First-principles data

Within RPBE, the (21-33) twin boundary of hexagonal close-packed Zr (remark: the same calculation in r2SCAN missed its lab check; may depend on the cell's size) is found to have a grain boundary energy per unit area of 0.608 J m-2.
Within r2SCAN meta-GGA, the (311) twinning boundary in the MnP-type phase of NiSi (remark: not checked against measurements) is found to have a grain boundary energy per unit area of 1.033 J m-2 and a V_exc per unit area of 0.26 Å.